Computed values

DFT (r2SCAN) run on tetragonal La2Cu3AgGa4 (space group P-4m2) finished: absorption of a small sphere in water (400 to 700 nm) = 24 μm²/μm³, absorption of a small sphere in water (700 to 1350 nm) = 5.3 μm²/μm³
DFT (r2SCAN) run on ScNb2Pd9 (space group P4/mmm) finished: resistivity times mean free path along worst axis = 40.6 ×10⁻¹⁶ Ω m², spin polarisation of current = 35 %
DFT (r2SCAN) run on rhombohedral CaLa2Mg9 (space group R-3m) finished: interband ε2 (0.5 eV) = 124, interband ε2 (0.75 eV) = 60, interband ε2 (1 eV) = 36, interband ε2 (1.25 eV) = 27, interband ε2 (1.5 eV) = 23, interband ε2 (2 eV) = 14
DFT (r2SCAN) run on rhombohedral Hf8CN4 (space group R-3m) finished: states at the Fermi level per eV per atom of its element (Hf 5d) = 0.62, states at the Fermi level per eV per atom of its element (C 2p) = 0.099, states at the Fermi level per eV per atom of its element (N 2p) = 0.12
DFT (r2SCAN) run on rhombohedral Zr6CN3 (space group R3) finished: field gradient Vzz (C) = 0.06 ×10²¹ V/m², field gradient's asymmetry (C) = 0.00
DFT (r2SCAN) run on SrCaCuGeSi2 (space group Fmmm) finished: energy of formation = -0.57 eV/atom
hybrid DFT (HSE06) run on monoclinic InTi5Te8 (space group C2/m) finished: computed least direct gap = 0.19 eV
r2SCAN+U run on Mg30SnVO32 (space group P4/mmm) finished: electrons per atom (filled shells, Sn 5s) = 1.7, band centre from the valence band top (filled shells, Sn 5s) = -4.81 eV, electrons per atom (filled shells, Sn 5p) = 1.1, band centre from the valence band top (filled shells, Sn 5p) = -6.78 eV, electrons per atom (filled shells, V 3d) = 3.6, band centre from the valence band top (filled shells, V 3d) = -1.48 eV
r2SCAN+U run on VO(SeO3) (space group P21/c) finished: Curie Weiss temperature = 7.4 K
DFT (r2SCAN) run on monoclinic K2LiBO3 (space group C2) finished: electron density of states mass = 0.54 m_e, effective density of conduction states at 300 K = 1e+19 per cm³, distance to the next conduction band = 1.86 eV, hole mass = 11 m_e, hole density of states mass = 17 m_e, effective density of valence states at 300 K = 1.8e+21 per cm³
DFT (r2SCAN) run on orthorhombic LaPd5P2 (space group Immm) finished: volume = 16.9 Å³/atom
DFT (r2SCAN) run on Mg16Al12Sb (space group Cm) finished: mean Bader basin volume (Mg) = 8.3 Å³, mean Bader basin volume (Al) = 33.7 Å³, mean Bader basin volume (Sb) = 41.3 Å³
DFT (r2SCAN) run on cubic HfNiRhIn (space group F-43m) finished: bulk modulus = 173 GPa
DFT (r2SCAN) run on orthorhombic Ag2PS3 (space group P2_12_12_1) finished: electrons per atom (filled shells, Ag 4d) = 9.9, band centre from the valence band top (filled shells, Ag 4d) = -3.33 eV, electrons per atom (filled shells, P 3p) = 2.9, electrons per atom (filled shells, S 3p) = 4.7, band centre from the valence band top (filled shells, S 3p) = -3.35 eV
DFT (r2SCAN) run on triclinic Pd3Cu2Au6 (space group P-1) finished: plasma frequency = 6.03 eV, rms Fermi velocity = 8.78 ×10⁵ m/s, resistivity times mean free path = 12.4 ×10⁻¹⁶ Ω m², lowest plasma frequency = 5.43 eV, highest plasma frequency = 6.43 eV, resistivity times mean free path along best axis = 11.0 ×10⁻¹⁶ Ω m²
DFT (r2SCAN) run on tetragonal LaRh2IrB (space group P4/mmm) finished: plasma frequency = 3.90 eV, rms Fermi velocity = 3.79 ×10⁵ m/s, resistivity times mean free path = 14.4 ×10⁻¹⁶ Ω m², lowest plasma frequency = 3.88 eV, highest plasma frequency = 3.91 eV, resistivity times mean free path along best axis = 13.7 ×10⁻¹⁶ Ω m²